DFT results

β-Si3N4(0001), bare and reconstructed, one impact of a neutral 25 eV Ne atom, incident along the normal, aimed at a point 0.1 Å from the highest Si atom, on a line that passes 0.10 Å from Si 0.6 Å below the top and 1.66 Å from N at the top, slab at 0 K, at the moment of the greatest force on the projectile by r2SCAN+rVV10 on r2SCAN geometries (remark: not checked against measurements; one trajectory, not a mean) => potential energy relative to the slab at rest and the projectile at infinity 16.54 eV